Task: estimate the HSE06 result for a pair made of the O vacancy and H at an interstitial site in monoclinic HfO2 (P2_1/c) (charge -2, spin 1/2, on the O site with 4 Hf at a mean 2.20 Å, about C1 symmetry, nucleus: Hf with 1 H at 1.96 Å and 6 O at 2.10 to 2.31 Å, 3.22 Å from the atom with the most spin) (remark: hardly checked against measurements for such a metal; the orbital term is left out, and may be large; the isotropic part lacks core polarization).
Answer: smallest-magnitude principal value of the ¹⁷⁷Hf hyperfine tensor 1.51 MHz, intermediate-magnitude principal value of the ¹⁷⁷Hf hyperfine tensor 9.28 MHz and largest-magnitude principal value of the ¹⁷⁷Hf hyperfine tensor 22.0 MHz

Task: estimate the HSE06 result for interstitial O next to interstitial O in HfZrO4 (Pc) (polar orthorhombic phase, Hf and Zr in alternate (001) planes, charge +1, spin 1/2, about C1 symmetry, nucleus: Hf with 8 O at 2.05 to 2.36 Å, 2.19 Å from the atom with the most spin) (remark: this charge is never the stable one; the isotropic part lacks core polarization).
Answer: smallest-magnitude principal value of the ¹⁷⁷Hf hyperfine tensor -8.50 MHz, intermediate-magnitude principal value of the ¹⁷⁷Hf hyperfine tensor -8.91 MHz and largest-magnitude principal value of the ¹⁷⁷Hf hyperfine tensor -9.72 MHz

Task: estimate the HSE06 result for a vacancy of O in HfSiO4 (I41/amd) (charge +1, spin 1/2, about Cs symmetry, nucleus: Hf with 7 O at 2.06 to 2.22 Å, 3.12 Å from the atom with the most spin) (remark: this charge is never the stable one; the isotropic part lacks core polarization).
Answer: smallest-magnitude principal value of the ¹⁷⁷Hf hyperfine tensor -3.43 MHz, intermediate-magnitude principal value of the ¹⁷⁷Hf hyperfine tensor -8.41 MHz and largest-magnitude principal value of the ¹⁷⁷Hf hyperfine tensor -8.81 MHz